Relaxed structures from a DFT study of Al(CH3CH(CH2)CH3)(MeCp) adsorbed on Al-terminated D023-ZrAl3(110)

They can include metastable forms and reference structures, such as a clean host or a free molecule. Learned potentials proposed many of the starting structures, and made any amorphous part.

A slab (Al111C10H16Zr30), relaxed in rev-vdW-DF2 with the first 80 atoms held:
167
Lattice="16.5987 0 0 -7.5872 14.7631 0 0 0 27.5" pbc="T T F"
Al 8.299 0 6
Al 15.389 0.738 6
Al 5.881 1.476 6
Al 12.971 2.215 6
Al 3.462 2.953 6
Al 10.552 3.691 6
Al 1.044 4.429 6
Al 8.134 5.167 6
Al -1.375 5.905 6
Al 5.715 6.643 6
Al -3.794 7.382 6
Al 3.296 8.12 6
Al 10.386 8.858 6
Al 0.878 9.596 6
Al 7.968 10.334 6
Al -1.541 11.072 6
Al 5.549 11.81 6
Al -3.959 12.549 6
Al 3.131 13.287 6
Al -6.378 14.025 6
Al 3.546 0.37 7.417
Zr 10.692 1.2 7.417
Zr 1.07 1.753 7.417
Al 8.216 2.583 7.417
Al -1.292 3.323 7.417
Zr 5.854 4.153 7.417
Zr 12.831 4.705 7.417
Al 3.379 5.535 7.417
Al 10.47 6.275 7.417
Zr 1.017 7.105 7.417
Zr 7.994 7.658 7.417
Al -1.458 8.488 7.417
Al 5.633 9.228 7.417
Zr -3.82 10.058 7.417
Zr 3.157 10.611 7.417
Al 10.303 11.441 7.417
Al 0.796 12.181 7.417
Zr 7.942 13.011 7.417
Zr -1.68 13.563 7.417
Al 5.466 14.393 7.417
Al 8.299 0 8.834
Al 15.389 0.738 8.834
Al 5.881 1.476 8.834
Al 12.971 2.215 8.834
Al 3.462 2.953 8.834
Al 10.552 3.691 8.834
Al 1.044 4.429 8.834
Al 8.134 5.167 8.834
Al -1.375 5.905 8.834
Al 5.715 6.643 8.834
Al -3.794 7.382 8.834
Al 3.296 8.12 8.834
Al 10.386 8.858 8.834
Al 0.878 9.596 8.834
Al 7.968 10.334 8.834
Al -1.541 11.072 8.834
Al 5.549 11.81 8.834
Al -3.959 12.549 8.834
Al 3.131 13.287 8.834
Al -6.378 14.025 8.834
Zr 3.488 0.276 10.25
Al 10.634 1.106 10.25
Al 1.127 1.846 10.25
Zr 8.273 2.676 10.25
Zr -1.349 3.229 10.25
Al 5.797 4.059 10.25
Al 12.889 4.799 10.25
Zr 3.436 5.629 10.25
Zr 10.413 6.182 10.25
Al 0.96 7.012 10.25
Al 8.051 7.752 10.25
Zr -1.401 8.582 10.25
Zr 5.576 9.134 10.25
Al -3.877 9.964 10.25
Al 3.214 10.704 10.25
Zr 10.36 11.534 10.25
Zr 0.738 12.087 10.25
Al 7.885 12.917 10.25
Al -1.623 13.657 10.25
Zr 5.523 14.487 10.25
Al 8.295 0.017 11.578
Al 5.886 1.474 11.564
Al 3.461 2.945 11.579
Al 1.041 4.427 11.582
Al -1.378 5.909 11.587
Al 12.804 7.378 11.584
Al 10.385 8.857 11.582
Al 7.967 10.334 11.583
Al 5.549 11.809 11.581
Al 3.126 13.291 11.581
Al 15.368 0.751 11.724
Al 12.987 2.208 11.722
Al 10.541 3.702 11.723
Al 8.155 5.161 11.721
Al 5.703 6.658 11.716
Al 3.315 8.11 11.718
Al 0.869 9.6 11.701
Al -1.538 11.07 11.702
Al -3.986 12.565 11.749
Al -6.374 14.014 11.713
Zr 5.849 4.148 13.042
Zr 1.017 7.094 13.039
Zr 10.687 1.187 13.056
Zr 1.07 1.766 13.056
Zr 12.84 4.722 13.057
Zr 8.007 7.672 13.053
Zr -3.829 10.052 13.05
Zr 3.162 10.613 13.052
Zr 7.924 13.004 13.052
Zr -1.673 13.599 13.061
Al 3.462 0.3 13.295
Al 10.301 11.488 13.3
Al 8.277 2.659 13.397
Al -1.336 3.254 13.414
Al 3.434 5.62 13.395
Al 10.431 6.209 13.395
Al -1.384 8.601 13.361
Al 5.591 9.151 13.392
Al 5.51 14.472 13.425
Al 0.698 12.011 13.482
Al 5.895 1.565 14.181
Al 3.454 2.979 14.233
Al 1.045 4.447 14.229
Al -1.367 5.921 14.235
Al -3.78 7.394 14.233
Al 10.393 8.863 14.238
Al 7.957 10.333 14.24
Al 5.54 11.807 14.224
Al 3.12 13.271 14.222
Al 0.747 14.726 14.219
Al 5.718 6.647 14.546
Al 3.333 8.101 14.528
Al 15.379 0.748 14.562
Al 12.984 2.214 14.554
Al 10.54 3.71 14.557
Al 8.151 5.165 14.556
Al -4.107 12.435 14.598
Al -6.377 14.006 14.551
Al 0.934 9.515 14.671
Al -1.661 11.1 14.691
Al -2.395 14.169 15.668
H -1.468 8.713 16.621
H 3.078 11.134 16.682
H 6.179 2.313 16.802
C -0.837 9.589 16.765
C 0.585 9.588 16.878
C -1.287 10.931 16.914
H 1.167 8.684 17.075
C 1.001 10.934 17.229
H -2.322 11.191 17.151
C -0.128 11.733 17.232
H -0.132 12.805 17.425
C 2.402 11.351 17.528
H 7.339 0.234 17.601
C -2.389 14.586 17.611
H 2.459 12.429 17.739
H 4.274 0.371 17.874
C 6.312 2.089 17.875
C 6.433 0.588 18.136
H -2.474 13.607 18.118
H 7.21 2.629 18.212
H 5.44 2.505 18.405
H 2.8 10.811 18.403
C 6.652 0.318 19.629
H -0.793 14.007 19.822
H 7.537 0.854 20.006
H 5.778 0.652 20.211

A slab (Al111C10H16Zr30), relaxed in rev-vdW-DF2 with the first 80 atoms held:
167
Lattice="16.5987 0 0 -7.5872 14.7631 0 0 0 27.5" pbc="T T F"
Al 8.299 0 6
Al 15.389 0.738 6
Al 5.881 1.476 6
Al 12.971 2.215 6
Al 3.462 2.953 6
Al 10.552 3.691 6
Al 1.044 4.429 6
Al 8.134 5.167 6
Al -1.375 5.905 6
Al 5.715 6.643 6
Al -3.794 7.382 6
Al 3.296 8.12 6
Al 10.386 8.858 6
Al 0.878 9.596 6
Al 7.968 10.334 6
Al -1.541 11.072 6
Al 5.549 11.81 6
Al -3.959 12.549 6
Al 3.131 13.287 6
Al -6.378 14.025 6
Al 3.546 0.37 7.417
Zr 10.692 1.2 7.417
Zr 1.07 1.753 7.417
Al 8.216 2.583 7.417
Al -1.292 3.323 7.417
Zr 5.854 4.153 7.417
Zr 12.831 4.705 7.417
Al 3.379 5.535 7.417
Al 10.47 6.275 7.417
Zr 1.017 7.105 7.417
Zr 7.994 7.658 7.417
Al -1.458 8.488 7.417
Al 5.633 9.228 7.417
Zr -3.82 10.058 7.417
Zr 3.157 10.611 7.417
Al 10.303 11.441 7.417
Al 0.796 12.181 7.417
Zr 7.942 13.011 7.417
Zr -1.68 13.563 7.417
Al 5.466 14.393 7.417
Al 8.299 0 8.834
Al 15.389 0.738 8.834
Al 5.881 1.476 8.834
Al 12.971 2.215 8.834
Al 3.462 2.953 8.834
Al 10.552 3.691 8.834
Al 1.044 4.429 8.834
Al 8.134 5.167 8.834
Al -1.375 5.905 8.834
Al 5.715 6.643 8.834
Al -3.794 7.382 8.834
Al 3.296 8.12 8.834
Al 10.386 8.858 8.834
Al 0.878 9.596 8.834
Al 7.968 10.334 8.834
Al -1.541 11.072 8.834
Al 5.549 11.81 8.834
Al -3.959 12.549 8.834
Al 3.131 13.287 8.834
Al -6.378 14.025 8.834
Zr 3.488 0.276 10.25
Al 10.634 1.106 10.25
Al 1.127 1.846 10.25
Zr 8.273 2.676 10.25
Zr -1.349 3.229 10.25
Al 5.797 4.059 10.25
Al 12.889 4.799 10.25
Zr 3.436 5.629 10.25
Zr 10.413 6.182 10.25
Al 0.96 7.012 10.25
Al 8.051 7.752 10.25
Zr -1.401 8.582 10.25
Zr 5.576 9.134 10.25
Al -3.877 9.964 10.25
Al 3.214 10.704 10.25
Zr 10.36 11.534 10.25
Zr 0.738 12.087 10.25
Al 7.885 12.917 10.25
Al -1.623 13.657 10.25
Zr 5.523 14.487 10.25
Al -3.787 7.38 11.544
Al 8.301 0.002 11.58
Al 5.884 1.478 11.585
Al 3.465 2.951 11.582
Al 1.035 4.433 11.587
Al -1.388 5.909 11.597
Al 10.387 8.847 11.566
Al 7.967 10.332 11.579
Al 5.545 11.807 11.582
Al 3.132 13.285 11.584
Al 15.393 0.736 11.684
Al 12.985 2.211 11.707
Al 10.532 3.711 11.736
Al 8.146 5.158 11.723
Al 5.693 6.655 11.724
Al 3.308 8.11 11.723
Al 0.861 9.605 11.724
Al -1.522 11.063 11.721
Al -3.971 12.561 11.717
Al -6.352 14.009 11.717
Zr 1.091 1.763 13.041
Zr -3.83 10.048 13.042
Zr 7.938 12.985 13.036
Zr 10.691 1.205 13.05
Zr 5.846 4.146 13.055
Zr 12.823 4.712 13.12
Zr 1.001 7.09 13.062
Zr 7.991 7.672 13.053
Zr 3.159 10.622 13.054
Zr -1.67 13.575 13.052
Al 10.404 6.224 13.331
Al 3.505 0.291 13.403
Al 8.246 2.653 13.375
Al -1.358 3.2 13.396
Al 3.422 5.614 13.415
Al -1.415 8.559 13.413
Al 5.579 9.152 13.412
Al 10.356 11.53 13.405
Al 0.747 12.104 13.401
Al 5.522 14.484 13.396
Al 8.307 0.004 14.228
Al 5.88 1.478 14.238
Al 3.468 2.952 14.233
Al 1.042 4.415 14.238
Al -3.817 7.438 14.168
Al 10.362 8.892 14.201
Al 7.96 10.339 14.23
Al 5.544 11.815 14.23
Al 3.134 13.296 14.229
Al -1.359 5.874 14.25
Al 15.432 0.697 14.454
Al -6.356 14.016 14.549
Al 10.499 3.675 14.593
Al 8.147 5.161 14.568
Al 5.702 6.651 14.561
Al 3.301 8.116 14.557
Al 0.86 9.606 14.562
Al -1.535 11.068 14.558
Al -3.96 12.552 14.556
Al 12.932 2.174 14.652
Al 12.516 5.194 15.935
H 11.658 7.658 16.409
H 10.182 1.145 16.679
H 13.205 0.789 16.769
H 15.046 2.768 16.798
C 13 1.85 16.934
C 11.886 6.776 17.043
H -2.584 8.574 17.012
C 13.992 2.861 17.062
H -1.905 6.952 17.265
H 10.887 6.459 17.406
C 11.768 2.355 17.487
C 10.507 1.575 17.643
C 13.381 4.018 17.599
C -2.482 7.759 17.75
C 11.999 3.671 17.884
H 9.691 2.203 18.029
H 13.934 4.846 18.046
C 12.736 7.287 18.219
H 10.65 0.732 18.338
H -4.734 9.28 18.279
H 11.271 4.311 18.381
H -1.879 8.141 18.588
H 12.878 6.463 18.945
C 12.015 8.423 18.956
H 11.026 8.1 19.314
H -4.003 8.774 19.823

A slab (Al111C10H16Zr30), relaxed in rev-vdW-DF2 with the first 80 atoms held:
167
Lattice="16.5987 0 0 -7.5872 14.7631 0 0 0 27.5" pbc="T T F"
Al 8.299 0 6
Al 15.389 0.738 6
Al 5.881 1.476 6
Al 12.971 2.215 6
Al 3.462 2.953 6
Al 10.552 3.691 6
Al 1.044 4.429 6
Al 8.134 5.167 6
Al -1.375 5.905 6
Al 5.715 6.643 6
Al -3.794 7.382 6
Al 3.296 8.12 6
Al 10.386 8.858 6
Al 0.878 9.596 6
Al 7.968 10.334 6
Al -1.541 11.072 6
Al 5.549 11.81 6
Al -3.959 12.549 6
Al 3.131 13.287 6
Al -6.378 14.025 6
Al 3.546 0.37 7.417
Zr 10.692 1.2 7.417
Zr 1.07 1.753 7.417
Al 8.216 2.583 7.417
Al -1.292 3.323 7.417
Zr 5.854 4.153 7.417
Zr 12.831 4.705 7.417
Al 3.379 5.535 7.417
Al 10.47 6.275 7.417
Zr 1.017 7.105 7.417
Zr 7.994 7.658 7.417
Al -1.458 8.488 7.417
Al 5.633 9.228 7.417
Zr -3.82 10.058 7.417
Zr 3.157 10.611 7.417
Al 10.303 11.441 7.417
Al 0.796 12.181 7.417
Zr 7.942 13.011 7.417
Zr -1.68 13.563 7.417
Al 5.466 14.393 7.417
Al 8.299 0 8.834
Al 15.389 0.738 8.834
Al 5.881 1.476 8.834
Al 12.971 2.215 8.834
Al 3.462 2.953 8.834
Al 10.552 3.691 8.834
Al 1.044 4.429 8.834
Al 8.134 5.167 8.834
Al -1.375 5.905 8.834
Al 5.715 6.643 8.834
Al -3.794 7.382 8.834
Al 3.296 8.12 8.834
Al 10.386 8.858 8.834
Al 0.878 9.596 8.834
Al 7.968 10.334 8.834
Al -1.541 11.072 8.834
Al 5.549 11.81 8.834
Al -3.959 12.549 8.834
Al 3.131 13.287 8.834
Al -6.378 14.025 8.834
Zr 3.488 0.276 10.25
Al 10.634 1.106 10.25
Al 1.127 1.846 10.25
Zr 8.273 2.676 10.25
Zr -1.349 3.229 10.25
Al 5.797 4.059 10.25
Al 12.889 4.799 10.25
Zr 3.436 5.629 10.25
Zr 10.413 6.182 10.25
Al 0.96 7.012 10.25
Al 8.051 7.752 10.25
Zr -1.401 8.582 10.25
Zr 5.576 9.134 10.25
Al -3.877 9.964 10.25
Al 3.214 10.704 10.25
Zr 10.36 11.534 10.25
Zr 0.738 12.087 10.25
Al 7.885 12.917 10.25
Al -1.623 13.657 10.25
Zr 5.523 14.487 10.25
Al 5.887 1.473 11.545
Al 8.286 0.005 11.598
Al 3.462 2.941 11.565
Al 1.042 4.428 11.58
Al -1.379 5.901 11.582
Al -3.791 7.379 11.585
Al 10.387 8.859 11.582
Al 7.968 10.335 11.585
Al 5.551 11.809 11.582
Al 3.123 13.291 11.584
Al 15.367 0.75 11.723
Al 12.982 2.206 11.722
Al 10.536 3.7 11.724
Al 8.153 5.159 11.722
Al 5.703 6.656 11.717
Al 3.321 8.104 11.717
Al 0.879 9.595 11.689
Al -1.525 11.072 11.708
Al -3.976 12.57 11.729
Al -6.367 14.016 11.723
Zr 5.845 4.143 13.041
Zr 1.013 7.081 13.037
Zr -3.821 10.062 13.037
Zr 3.178 10.621 13.039
Zr 10.676 1.185 13.061
Zr 1.066 1.769 13.053
Zr 12.834 4.718 13.054
Zr 8.005 7.67 13.052
Zr 7.929 13.004 13.052
Zr -1.701 13.56 13.161
Al 3.474 0.325 13.326
Al 8.265 2.657 13.406
Al -1.345 3.247 13.411
Al 3.432 5.629 13.406
Al 10.423 6.2 13.399
Al -1.406 8.575 13.389
Al 5.592 9.149 13.401
Al 10.327 11.508 13.373
Al 0.736 12.061 13.408
Al 5.51 14.474 13.413
Al 5.872 1.538 14.16
Al 3.439 2.991 14.201
Al 1.036 4.436 14.231
Al -1.381 5.91 14.23
Al -3.792 7.396 14.233
Al 10.397 8.862 14.233
Al 7.966 10.336 14.238
Al 5.555 11.809 14.233
Al 3.136 13.274 14.231
Al 0.732 14.736 14.253
Al 0.913 9.558 14.464
Al 15.376 0.746 14.56
Al 12.976 2.213 14.558
Al 10.536 3.703 14.563
Al 8.141 5.163 14.559
Al 5.715 6.648 14.556
Al 3.317 8.115 14.551
Al -4.035 12.511 14.599
Al -6.372 14.018 14.564
Al -1.563 11.015 14.653
Al -2.193 14.121 15.946
H 4.425 1.741 16.414
H 1.121 11.7 16.455
H -1.296 9.702 16.814
H 6.973 2.577 16.876
C -1.652 10.732 16.905
H -3.881 10.43 16.969
C 4.728 0.906 17.078
C -3.029 11.082 17.151
H 7.552 0.959 17.338
C -0.839 11.822 17.349
C 0.647 11.852 17.443
H 3.772 0.55 17.509
C -3.072 12.38 17.646
C 7.014 1.85 17.707
C -1.705 12.866 17.745
H 1.003 12.81 17.846
H 4.844 3.539 18.032
H -3.965 12.916 17.962
H 1.017 11.044 18.095
C 5.603 1.506 18.195
H -1.379 13.711 18.352
H 7.622 2.296 18.509
C 4.934 2.749 18.796
H 5.695 0.762 19.01
H 3.922 2.518 19.161
H 5.518 3.155 19.637

A slab (Al111C10H16Zr30), relaxed in rev-vdW-DF2 with the first 80 atoms held:
167
Lattice="16.5987 0 0 -7.5872 14.7631 0 0 0 27.5" pbc="T T F"
Al 8.299 0 6
Al 15.389 0.738 6
Al 5.881 1.476 6
Al 12.971 2.215 6
Al 3.462 2.953 6
Al 10.552 3.691 6
Al 1.044 4.429 6
Al 8.134 5.167 6
Al -1.375 5.905 6
Al 5.715 6.643 6
Al -3.794 7.382 6
Al 3.296 8.12 6
Al 10.386 8.858 6
Al 0.878 9.596 6
Al 7.968 10.334 6
Al -1.541 11.072 6
Al 5.549 11.81 6
Al -3.959 12.549 6
Al 3.131 13.287 6
Al -6.378 14.025 6
Al 3.546 0.37 7.417
Zr 10.692 1.2 7.417
Zr 1.07 1.753 7.417
Al 8.216 2.583 7.417
Al -1.292 3.323 7.417
Zr 5.854 4.153 7.417
Zr 12.831 4.705 7.417
Al 3.379 5.535 7.417
Al 10.47 6.275 7.417
Zr 1.017 7.105 7.417
Zr 7.994 7.658 7.417
Al -1.458 8.488 7.417
Al 5.633 9.228 7.417
Zr -3.82 10.058 7.417
Zr 3.157 10.611 7.417
Al 10.303 11.441 7.417
Al 0.796 12.181 7.417
Zr 7.942 13.011 7.417
Zr -1.68 13.563 7.417
Al 5.466 14.393 7.417
Al 8.299 0 8.834
Al 15.389 0.738 8.834
Al 5.881 1.476 8.834
Al 12.971 2.215 8.834
Al 3.462 2.953 8.834
Al 10.552 3.691 8.834
Al 1.044 4.429 8.834
Al 8.134 5.167 8.834
Al -1.375 5.905 8.834
Al 5.715 6.643 8.834
Al -3.794 7.382 8.834
Al 3.296 8.12 8.834
Al 10.386 8.858 8.834
Al 0.878 9.596 8.834
Al 7.968 10.334 8.834
Al -1.541 11.072 8.834
Al 5.549 11.81 8.834
Al -3.959 12.549 8.834
Al 3.131 13.287 8.834
Al -6.378 14.025 8.834
Zr 3.488 0.276 10.25
Al 10.634 1.106 10.25
Al 1.127 1.846 10.25
Zr 8.273 2.676 10.25
Zr -1.349 3.229 10.25
Al 5.797 4.059 10.25
Al 12.889 4.799 10.25
Zr 3.436 5.629 10.25
Zr 10.413 6.182 10.25
Al 0.96 7.012 10.25
Al 8.051 7.752 10.25
Zr -1.401 8.582 10.25
Zr 5.576 9.134 10.25
Al -3.877 9.964 10.25
Al 3.214 10.704 10.25
Zr 10.36 11.534 10.25
Zr 0.738 12.087 10.25
Al 7.885 12.917 10.25
Al -1.623 13.657 10.25
Zr 5.523 14.487 10.25
Al 5.887 1.472 11.547
Al 8.286 0.006 11.596
Al 3.462 2.941 11.565
Al 1.042 4.428 11.58
Al -1.379 5.901 11.582
Al -3.791 7.379 11.585
Al 10.387 8.859 11.582
Al 7.968 10.335 11.585
Al 5.551 11.809 11.582
Al 3.123 13.291 11.583
Al 15.368 0.75 11.723
Al 12.983 2.206 11.722
Al 10.536 3.7 11.724
Al 8.153 5.159 11.721
Al 5.703 6.656 11.717
Al 3.321 8.104 11.718
Al 0.879 9.595 11.69
Al -1.525 11.072 11.709
Al -3.976 12.57 11.729
Al -6.367 14.017 11.723
Zr 5.845 4.143 13.042
Zr 1.013 7.081 13.037
Zr -3.821 10.061 13.037
Zr 3.178 10.621 13.039
Zr 10.677 1.185 13.06
Zr 1.066 1.769 13.053
Zr 12.834 4.718 13.054
Zr 8.005 7.67 13.052
Zr 7.929 13.004 13.052
Zr -1.703 13.563 13.163
Al 3.473 0.326 13.319
Al 8.266 2.658 13.404
Al -1.345 3.248 13.411
Al 3.432 5.629 13.406
Al 10.423 6.2 13.399
Al -1.406 8.577 13.392
Al 5.592 9.149 13.4
Al 10.325 11.506 13.369
Al 0.734 12.062 13.411
Al 5.511 14.474 13.414
Al 5.876 1.537 14.163
Al 3.44 2.991 14.202
Al 1.037 4.436 14.231
Al -1.381 5.91 14.229
Al -3.792 7.396 14.232
Al 10.397 8.862 14.233
Al 7.966 10.336 14.238
Al 5.555 11.809 14.232
Al 3.137 13.274 14.23
Al 0.735 14.737 14.25
Al 0.915 9.559 14.465
Al 15.376 0.747 14.56
Al 12.976 2.213 14.558
Al 10.537 3.703 14.562
Al 8.142 5.163 14.558
Al 5.715 6.648 14.556
Al 3.318 8.115 14.551
Al -4.041 12.506 14.596
Al -6.371 14.018 14.562
Al -1.564 11.018 14.655
Al -2.254 14.137 15.945
H 4.27 1.708 16.419
H 1.115 11.748 16.452
H -1.259 9.727 16.823
H 6.784 2.666 16.861
C -1.636 10.749 16.908
H -3.859 10.403 16.977
C 4.617 0.892 17.085
C -3.019 11.071 17.156
H 7.439 1.073 17.308
C -0.844 11.857 17.346
C 0.641 11.917 17.436
H 3.683 0.497 17.532
C -3.087 12.37 17.649
C 6.866 1.938 17.687
C -1.731 12.885 17.741
H 0.981 12.891 17.815
H 4.625 3.527 18.04
H -3.991 12.888 17.964
H 1.025 11.132 18.108
C 5.479 1.531 18.19
H -1.42 13.739 18.344
H 7.463 2.408 18.484
C 4.761 2.741 18.802
H 5.614 0.791 19.003
H 3.765 2.464 19.178
H 5.336 3.173 19.636
